Computed values

- Ba2LaTaO6 in Cmc21: r2SCAN shear modulus 28 GPa, Young's modulus 73 GPa
- sodium lutetium fluoride in P1, No. 1: r2SCAN shear modulus 48.8 GPa, Young's modulus 124 GPa
- Cu3Ag2AuSi in R-3m: r2SCAN shear modulus 34 GPa, Young's modulus 94 GPa
- NaCuO2 in C2/m: r2SCAN+rVV10 shear modulus 39.9 GPa, Young's modulus 102 GPa
- scheelite-type hafnium germanate: PBE shear modulus 89.5 GPa, Young's modulus 235 GPa
- tantalum oxytrifluoride in Immm, No. 71: r2SCAN+rVV10 shear modulus 65 GPa, Young's modulus 157 GPa
- Rb2Se3 in Cmc2_1, No. 36: r2SCAN+rVV10 shear modulus 10 GPa, Young's modulus 25 GPa
- TaSiAs in P4/nmm, No. 129: r2SCAN+rVV10 shear modulus 112 GPa, Young's modulus 276 GPa